First-principles data

With r2SCAN, we obtain for Rh self-diffusion along the coincidence interface of Rh(111) with TiN(001) (16:11 coincidence cell, rotation angle 4.3°, TiN strained by 2.4% and -0.8%) (remark: this method missed its lab check; an idealized interface) a diffusion barrier of the Rh vacancy along [-101] of 0.98 eV, a diffusion barrier of the Rh vacancy along [1-21] of 0.98 eV, a diffusion barrier of the Rh self-interstitial along [-101] of 0.81 eV and a diffusion barrier of the Rh self-interstitial along [1-21] of 0.81 eV.